compound  system  functional  remark  log10(k′/s⁻¹), with k′ the pseudo-first-order rate constant at 100 Pa co-reactant and 200 °C  log10(k′/s⁻¹), with k′ the pseudo-first-order rate constant at 100 Pa co-reactant and 300 °C  log10(k′/s⁻¹), with k′ the pseudo-first-order rate constant at 100 Pa co-reactant and 400 °C
gas-phase reaction SiH3(NsBu2) + HF → SiH2F(NsBu2) + H2  -  transition-state theory on ωB97M(2)//PBE0-D3(BJ)  not checked against measurements; the barrier from the reactants' complex may be much higher  -10.4  -8.1  -6.6
gas-phase reaction TiCp(NMe2)3 + NH3 → Ti(NH2)(NMe2)3 + CpH  -  transition-state theory on ωB97M-V//PBE0-D3(BJ)  not checked against measurements; the barrier from the reactants' complex may be much higher  -11.1  -8.7  -7.0
gas-phase reaction Ti(OMe)4 + H2 → TiH(OMe)3 + MeOH  -  transition-state theory on ωB97M-V//PBE0-D3(BJ)  not checked against measurements  -11.9  -9.1  -7.2
gas-phase reaction Sb(NEt2)3 + H2O → Sb(NEt2)2(OH) + HNEt2  -  transition-state theory on PBE0-D3(BJ)  not checked against measurements; the barrier from the reactants' complex may be much higher  -0.1  0.3  0.6
gas-phase reaction P(NMe2)3 + H2O → P(NMe2)2(OH) + HNMe2  -  transition-state theory on ωB97M(2)//PBE0-D3(BJ)  not checked against measurements; the barrier from the reactants' complex may be much higher  -12.1  -9.6  -7.9
gas-phase reaction WOF4 + SiH4 → W(O)HF3 + SiH3F  -  transition-state theory on r2SCAN-D4//PBE0-D3(BJ)  not checked against measurements  -7.7  -5.8  -4.5
gas-phase reaction AlHMe2 + H2O → AlHMe(OH) + CH4  -  transition-state theory on CCSD(T)//PBE0-D3(BJ)  not checked against measurements; the reactants first form a complex; the barrier from the reactants' complex may be much higher  3.0  2.9  2.9
gas-phase reaction SiH2Cl2 + H2O → SiHCl2(OH) + H2  -  transition-state theory on ωB97M-V//PBE0-D3(BJ)  not checked against measurements; the barrier from the reactants' complex may be much higher  -12.1  -9.5  -7.7
gas-phase reaction TeF2 + H2O → TeF(OH) + HF  -  transition-state theory on CCSD(T)//PBE0-D3(BJ)  not checked against measurements; the barrier from the reactants' complex may be much higher  -0.3  0.2  0.6
gas-phase reaction AsH3 + NH3 → AsH2(NH2) + H2  -  transition-state theory on PBE0-D3(BJ)  not checked against measurements; the barrier from the reactants' complex may be much higher  -22.0  -17.6  -14.4
the gas-phase reaction B(NEtMe)3 + H2S → B(NEtMe)2(SH) + HNEtMe  -  transition-state theory on PBE0-D3(BJ)  not checked against measurements; the barrier from the reactants' complex may be much higher  -5.7  -4.4  -3.4
gas-phase reaction Sn(Me-amd)2 + H2O → Sn(OH)(Me-amd) + HMe-amd  Me-amd: N,N'-dimethylacetamidinato  transition-state theory on r2SCAN-D4//PBE0-D3(BJ)  not checked against measurements; the saddle lies below the separated products; the reactants first form a complex; the barrier from the reactants' complex may be much higher  4.7  4.1  3.8
gas-phase reaction HfCp2Cl2 + NH3 → HfCpCl2(NH2) + CpH  -  transition-state theory on CCSD(T)//PBE0-D3(BJ)  not checked against measurements; the barrier from the reactants' complex may be much higher  -12.4  -9.8  -7.9
gas-phase reaction Cu(dmap)2 + NH3 → Cu(NH2)(dmap) + Hdmap  dmap: 1-dimethylamino-2-propoxo  transition-state theory on r2SCAN-D4//PBE0-D3(BJ)  not checked against measurements; the saddle lies below the separated products; the barrier from the reactants' complex may be much higher  -2.6  -1.8  -1.2
gas-phase reaction Se(NMe2)2 + NH3 → Se(NH2)(NMe2) + HNMe2  -  transition-state theory on r2SCAN-D4//ωB97M-V  not checked against measurements; the barrier from the reactants' complex may be much higher  -11.2  -8.9  -7.2
gas-phase reaction B(OEt)3 + H2O → B(OH)(OEt)2 + EtOH  -  transition-state theory on PBE0-D3(BJ)  not checked against measurements; the barrier from the reactants' complex may be much higher  -7.4  -5.7  -4.5